Calculated properties

When Ni2PI (space group R-3m) is calculated with DFT-LDA, the computed band gap is 0.00 eV.
We ran DFT (PBEsol) on Pt1 Rh1 (space group No. 123) ((110) in-plane biaxial strain of -0.8%) and found that its computed band gap is 0.00 eV.
When B2 Fe1 Ni1 (space group No. 38) (uniaxial strain ∥ [100]: +0.75%) is calculated with DFT (PBE), the computed band gap is 0.00 eV.
When a sheet of ZnS is calculated with LAK, the computed band gap is 3.31 eV.